First-principles data

Formula & Case & Method & Remark & Harmonic normal-mode frequency [cm-1] \\
\hline
amorphous SiO2 with 4.1 OH per nm² & band of the antisymmetric C-H stretch of CH3 bonded to N (the 2nd highest in wavenumber of 3 such; one mode per cell) at the reacting site after the step O-H* + O-Hf(C5H5)(NMe2)2* → (O)2Hf(C5H5)(NMe2)* + HNMe2 (earlier: HfCp(NMe2)3 binds at O-H and loses NMe2 as HNMe2), 1.5 nm² cell & PBEsol & such values missed their lab check in r2SCAN+rVV10; one small patch, and a learned potential made the glass; the product may have lower forms & 2984 \\
otherwise H-covered Si(110) & gain peak (mostly the antisymmetric stretch of H bonded to two Si) in the infrared difference spectrum (after less before, reacting groups only, field normal to the surface, 20 cm-1 line width) of the step SiH3* → SiH* + H2(g) (at two bonded surface atoms (Si-SiH3 and Si-H)), 1.3 nm² cell & r2SCAN+rVV10 & the product may have lower forms & 1567 \\